DFT results

| Compound | System | Functional | Remark | Result |
|---|---|---|---|---|
| HfO2/SiO2 on Si(001) | Si atom (bonded to 1 H at 1.49 Å, 2 O at 1.62 to 1.63 Å and 1 Si at 2.37 Å; bonded to the added H; 0.1 Å into the Si from the Si/SiO2 interface at the channel's upper face) at interstitial H (charge 0; spin moment 1 μB; 0.2 Å into the Si from the Si/SiO2 interface at the channel's upper face) in a stack | PBEsol ΔSCF on HSE06 geometries | atoms' shifts narrowly missed their lab check; one small model of the interface; the mean of any spin-split line; the frozen core made Si's shifts 12% too large in test molecules | ΔBE (Si 2p, same atom, with defect minus without) -0.05 eV |
| NiSi2(111) slab with one N atom substituted at the Ni site 0.7 Å below its Si-terminated surface | N does not stay on-site when relaxed | RPBE on rescaled rev-vdW-DF2 geometries | the same calculation in rev-vdW-DF2 missed its lab check on pure metals | substitutional formation energy E_f (μ_N from gaseous NH3 minus 3/2 H2, μ_Ni from ferromagnetic solid Ni) 2.95 eV |
| the gas-phase insertion TiBr4 + SiCl2 → Ti(SiBrCl2)Br3 | - | ωB97M-V//ωB97X-D3(BJ) | this method missed its lab check on transition metals' reaction enthalpies | ΔH_rxn at 298 K -76.9 kJ mol⁻¹; molar Gibbs energy change on reaction at 100 °C and a pressure of 1 bar -16.0 kJ mol⁻¹; molar Gibbs energy change on reaction at 200 °C and a pressure of 1 bar 1.7 kJ mol⁻¹; molar Gibbs energy change on reaction at 300 °C and a pressure of 1 bar 19.4 kJ mol⁻¹; molar Gibbs energy change on reaction at 400 °C and a pressure of 1 bar 37.2 kJ mol⁻¹ |
| (Mg, Ta)-codoped w-AlN with Mg on 25% and Ta on 12.5% of cation sites | (0001)-oriented film at +2% biaxial strain, single Al30Mg12Ta6N48 special quasirandom structure, monodomain | r²SCAN+rVV10 | - | clamped-ion contribution to the piezoelectric constant e33 -0.33 C m⁻²; piezoelectric tensor component e33, internal-displacement contribution 3.13 C m⁻²; clamped-ion elastic constant C33 370 GPa |
| the reaction CHNH* → CNH* + H* on Si-terminated HfSi(210) (axes b < c < a) | - | RPBE//rev-vdW-DF2 | - | forward activation barrier from the adsorbed reactant 0.85 eV |
| hydroxylated m-ZrO2(-111), bridging OH coverage 4.5 nm⁻² | reaction C2H3O2* + H2 → AcOH + H* at a full inhibitor layer of acetic acid (bound by AcOH + OH* → C2H3O2* + H2O; 4.5 per nm²), 10 Pa gas pressure, 1.33 nm² cell | transition-state theory on optB88-vdW//r²SCAN+rVV10 | r2SCAN+rVV10 missed its lab check on layers' densities and losses; an unconfirmed saddle; the loss may only thin the layer; with estimated vibrations | log10 of the net rate per site in s⁻¹ at 150 °C, ignoring competing reactions -20.7; log10 of the net rate per site in s⁻¹ at 250 °C, ignoring competing reactions -15.2; log10 of the net rate per site in s⁻¹ at 350 °C, ignoring competing reactions -11.6; log10 of the net rate per site in s⁻¹ at 450 °C, ignoring competing reactions -8.9 |
| H interstitial in 2:3:1 (In:Ga:Zn) amorphous In-Ga-Zn oxide | 174-atom supercell, sample 1 | HISS | a learned potential made the glass; the activation energy is too high, to judge by measurements | long-range migration barrier from the lowest-energy site, charge state +1 1.39 eV |
| glassy InGaZnO4 | Ga atom (bonded to 5 O; 3.94 Å from the defect) at interstitial H (charge -1; as H on metal; nearest metals Ga at 1.6 Å, Zn at 1.8 Å, Zn at 2.9 Å, Ga at 3.1 Å and Zn at 3.5 Å) | LAK on r²SCAN geometries | such values missed their lab check; a learned potential made the glass; usually not the lowest form at this charge; includes a lasting rearrangement of the glass | ⁷¹Ga QCC (C_Q) 15.9 MHz |
| a single H adatom on Ni(111) | - | RPBE | the same calculation in r2SCAN+rVV10 missed its lab check on barriers | E_a for hopping along the fast-diffusion direction 0.138 eV |
| α-cristobalite SiO2(101) surface with 4.9 single silanol groups per nm² | adsorbed product of the step O-Si(nPr)Cl2* + H → O-SiCl2* + C3H8 (earlier: Si(nPr)Cl3 binds at O-H and loses Cl as HCl), surface coverage 0.61 nm⁻² | r²SCAN on r²SCAN+rVV10 geometries | the product may have lower forms | change in vacuum level on adsorption (after minus before) 0.01 eV |
| an isolated pair of neutral Cl and Co atoms | lowest electronic state found, classical scattering by the repulsive part of the potential, Co striking Cl at rest, by laboratory energy | scalar-relativistic r²SCAN | not checked against measurements | nuclear stopping cross-section ε_n at an incident energy of 266 eV 364 eV Å²; nuclear stopping cross-section ε_n at an incident energy of 799 eV 662 eV Å²; nuclear stopping cross-section ε_n at an incident energy of 2662 eV 1170 eV Å²; nuclear stopping cross-section ε_n at an incident energy of 7987 eV 1650 eV Å² |
| elementary step SiC* → C* + Si* on IrAl(110) (Al/Ir-terminated) | - | rev-vdW-DF2 | not checked against measurements | ΔE_rxn (species adsorbed separately) -0.25 eV |
| gaseous ScCl3(SMe2) | name: trichloro(dimethyl sulfide)scandium | binary-encounter-Bethe (BEB) theory on Hartree-Fock orbitals with an ωB97M-V threshold | not checked against measurements; Hartree-Fock's electronic state may differ from DFT's | maximum total electron-impact ionization cross section 20.9 Å²; electron kinetic energy at the ionisation cross-section peak (E_peak) 72 eV |
| gas-phase abstraction from SiH3CH3 by OH to form SiH3CH2 and H2O | - | PBE0-D3(BJ)//ωB97X-D3(BJ) | the same calculation in ωB97M-V missed its lab check on activation energies | enthalpy of activation at 298 K (doublet pathway, from separated reactants) -9.8 kJ mol⁻¹ |
| gas-phase reaction TiBr → Ti + Br | - | r²SCAN-D4//PBE0-D3(BJ) | a ground state's spin is unsure | bond dissociation enthalpy at 298 K 430.2 kJ mol⁻¹ |
| non-crystalline In–Ga–Zn oxide with [In]:[Ga]:[Zn] = 5:1:6 | O atom (neighbours Zn at 1.93 Å (which has 4 O), Zn at 1.94 Å (5 O), Zn at 1.94 Å (4 O), Zn at 2.10 Å (5 O)), defect-free, melt-quenched sample 1, broadened by 1 eV, energy scale aligned to the experimental peak of ZnO | r²SCAN with a full core hole | such values missed their lab check; a learned potential made the glass | oxygen K-edge XAS onset (0.25 Mb cross-section threshold) 532.46 eV; normalized first moment of the O K-edge XAS spectrum over 528–548 eV 538.58 eV; E_peak (O K-edge XAS, peak 1 of 2) 535.3 eV; E_peak (O K-edge XAS, 2nd of 2 peaks) 537.6 eV |